Computed values

According to r²SCAN with half a core hole, an O atom (neighbours Zn at 1.99 Å (which has 4 O), Zn at 2.09 Å (4 O), In at 2.16 Å (5 O), In at 2.26 Å (5 O)) in reduced-density amorphous InGaZnO4 (ρ = 5.24 g cm⁻³) (quenched, defect-free, sample ID 1, 1 eV broadening applied, energy calibrant: measured ZnO peak) (remark: such values missed their lab check; a learned potential made the glass) has an O K-edge onset energy (σ = 0.25 Mb) of 531.61 eV, a center of gravity of the O K-edge absorption from 528 to 548 eV of 538.63 eV, an O K-edge NEXAFS peak position (1st of 3) of 534.8 eV, an energy of the 2nd of 3 peaks in the O K-edge XANES of 543.4 eV and a position of the 3rd of 3 oxygen K-edge X-ray absorption peaks of 546.4 eV.